| Crystal | Space group | System | Method | Remark | Result | measured |
|---|---|---|---|---|---|---|
| ZnAl2GeN4 | I-42m, no. 121 | - | a fit to the RPA's screening (on r2SCAN's bands) | - | inverse screening length 1.42 Å⁻¹ | - |
| DyVO3 | Pnma | - | DFT-r2SCAN | - | crystallographic density D_x 7.77 g/cm^3; E_compound − E_competing phases -50 meV/atom | - |
| V3Al2B2 | Cmmm, no. 65 | - | Meep, on r2SCAN | - | ER of the wire-grid polarizer (WGP) at 365 nm 30.2 dB; TM transmittance of the wire-grid polarizer at 365 nm 65 % | - |
| alpha-quartz-type BeF2 | - | - | r2SCAN+U | - | compression modulus 24 GPa | BeF2 (amorphous): bulk modulus = 19 GPa (adiabatic) |
| K2SnS3 | P-1 | - | Kwant, on bands from HSE06 with spin-orbit coupling | - | J_peak (forward tunnelling) -5.2 log₁₀ of A/cm²; zero-bias tunneling resistance 3.19 log₁₀ of Ω cm²; reverse tunneling current at V_R = 0.3 V -1.5 log₁₀ of A/cm² | - |
| Ba2U2O7 | Imma | - | DFT-r2SCAN | - | modulus of rigidity (G) 53 GPa; Young's modulus of elasticity 138 GPa | - |
| antiperovskite Ti3InC | - | - | DFT-r2SCAN | - | V/N 15.2 Å³ per atom | - |
| Ag2BeSnTe4 | I-42m, no. 121 | - | r2SCAN+rVV10 | without scattering by electrons | a-axis lattice thermal conductivity at 300 K (r2SCAN, phonon BTE) 2.19 W/mK; b-axis κ_l at T = 300 K obtained by solving the BTE with the r²SCAN functional 2.19 W/mK; c-axis phonon thermal conductivity κ_ph at T = 300 K (Boltzmann transport equation, r²SCAN meta-GGA) 1.49 W/mK; Tr(κ_L)/3 of the isotopically pure material at 300 K (BTE, r2SCAN functional) 1.97 W/mK; lattice thermal conductivity along the most conductive direction at 300 K (BTE, r2SCAN) 2.19 W/mK | - |
| MgRu4Si3 | P4/mmm, no. 123 | (100) face | DFT-r2SCAN | - | surface formation energy 2.07 J/m2 | - |
| MnNi2 | I41/amd | - | phonons alone in PBEsol, with the spins held in order, at 300 K | - | electron mean free path due to electron-phonon scattering at 300 K 15.9 nm; intrinsic (phonon-limited) resistivity ρ at 300 K 8.32 uOhm cm | - |
| Pd7Ge | Fm-3m, no. 225 | - | DFT-r2SCAN | - | formation energy -0.18 eV per atom | - |
| Fe2Be | I4/mcm, no. 140 | (100) face | DFT-r2SCAN | - | workfunction 4.34 eV | - |